Computed values

Calculations on orthorhombic NbVO4 in Cmmm with WC yield a magnetic moment of 0.3 μB/atom. Calculations on monoclinic VPtS2Se2 in P2/m with r²SCAN+rVV10 yield a magnetic moment of 0.2 μB/atom. Calculations on La2RuAlO6 in P4/mmm with PBE (remark: doubtful) yield a magnetic moment of 0.1 μB/atom. With PBE, we obtain for rocksalt NdSe a magnetic moment of 1.9 μB/atom. With LDA, we obtain for tetragonal Mn2ZnAl in P4/mmm (+0.75% shear strain between [110] and [001]) a magnetic moment of 1.2 μB/atom. Calculations on Eu6Ag6As17 in I-43m with PBE+U yield a magnetic moment of 1.5 μB/atom. Calculations on orthorhombic MnFePtNi in Pmmm with PBE (remark: not the ground state) yield a magnetic moment of 1.4 μB/atom. Calculations on hexagonal LiCo6N4 in P-6m2 with PBEsol yield a magnetic moment of 0.1 μB/atom. Calculations on monoclinic Co5AgCu2 in Pm (+1.6% biaxial strain in the (100) plane, other dimensions held) with PBE yield a magnetic moment of 1.1 μB/atom. Calculations on tetragonal Fe3Co2Ni in P4/mmm with r2SCAN yield a magnetic moment of 2.2 μB/atom. Calculations on tetragonal LaAuCoGe2 in I-4m2 with PBEsol yield a magnetic moment of 0.3 μB/atom. With WC, we obtain for 2H-BaMnO3 in P63/mmc (remark: not the ground state) a magnetic moment of 0.6 μB/atom.